At the optB86b-vdW level, a two-dimensional structure of Al2TeS (remark: doubtful) shows an electron affinity of 3.91 eV.